DFT (r2SCAN) predicts that the (130) surface of Ti2NbP (space group Cmcm) (ending in P over Nb) has an E_vac − EF of 4.2 eV. r²SCAN with HSE06 band edges predicts that the H interstitial in Bi2Al4O9 (space group Pbam) (under the most favorable growth conditions for the defect) has a formation energy (EF = Eg/2) of 0.74 eV.